Computed values

* α-gallia, neutral O$_{i}$, in the gallium-rich limit, using a cell of 40 atoms: PET-OMat-S (machine-learned potential) defect formation enthalpy ΔH$_f$ 5.92 eV
* AlGaSc$_2$N$_4$ (110) in No. 123, film thickness 4.3 Å: SCAN ionization potential 3.81 eV
* MgCu2-type lanthanum dialuminide: DFT (r2SCAN) (remark: doubtful: it includes the strain energy of another functional's geometry) formation energy per atom -0.55 eV/atom [experiment: formation enthalpy -151 kJ/mol (cubic, 298 K)]
* In$_2$SeS in No. 160, 2D form, 1 monolayer: DFT (LDA) (remark: doubtful) conduction band minimum below the vacuum level 4.48 eV
* Ta$_2$Se$_5$ in No. 59, 2D form, 1 monolayer: DFT (PBE) conduction band minimum below the vacuum level 5.32 eV
* SnZrGeSiO$_8$ in No. 6: WC (remark: doubtful: it includes the strain energy of another functional's geometry) formation energy per atom -2.30 eV/atom
* baddeleyite-type hafnium dioxide, N$_{O}$ (4-fold site), dopant: N, 12.5%: SCAN total magnetization of the cell 1 μ_B, highest spin magnetic moment among all atomic sites 0.504 μ_B
* MgCdCl4 in C2/m, sheet, 1 layer: DFT (r2SCAN) calculated direct gap E$_g$,dir 4.952 eV
* In2TeSe in P63mc, sheet, 1 layer: PBEsol+D3 electron effective mass 0.18 m_e
* Co$_4$Ru (001) in No. 12, film thickness 5.3 Å: vdW-DF-C09 magnetization M 1.17 μB per atom
* Sn4S7Se in P3m1: PBEsol+D3 calculated width of the largest electronic gap close to E$_F$ 0.649 eV, calculated electronic gap between occupied and empty levels 0.649 eV
* AlSrGe (11$\bar{2}$0) in No. 187, film thickness 8.6 Å: SevenNet-l3i5 (machine-learned potential) surface energy γ 0.64 J/m2